{"formula": "orthorhombic Y4BiAsO4", "sg": "No. 65", "xc": "LDA", "remark": "doubtful: the cell and its end members may not have kept one structure", "mixing enthalpy with respect to I4/mmm Y2BiO2 and I4/mmm Y2AsO2 [meV per atom]": 11.26}